Simulation summary

LAK run on triclinic ordered MgSn0.25Ge0.25Si0.5N2 [No. 1], antimony at the silicon position (site 1 of 2), 1 in every 4 substituted finished: calculated largest energy gap near the Fermi level = 2.185 eV, calculated occupied-unoccupied gap = 0.383 eV
DFT-PBE run on Ni [Fm-3m], (001) surface, 5.2 Å film finished: electron work function = 4.99 eV; vs measured: work function 5.22 eV ((001) face)
DFT-PBE run on monoclinic InAlSc4N6 [No. 5] finished: hole effective mass (harmonic mean over directions) = 0.542 m_0, modulus of rigidity (Hill average) = 128.1 GPa, polycrystalline Young's modulus (Hill) = 315.4 GPa, highest phonon frequency at q = 0 for the cell used in the calculation = 631.9 cm-1, alloy formation enthalpy from the C2/m parent compounds Sc2InN3 and Sc2AlN3 = 18.38 meV atom⁻¹
DFT-PBEsol run on hexagonal ordered Ta0.5Nb0.5Co3 [No. 187], neutral cobalt vacancy defect (site 2 of 2), 24 atoms per supercell finished: avg. 1NN radial relaxation around the defect (+ outward, − inward) = -0.012 Å, max. displacement of host atoms = 0.087 Å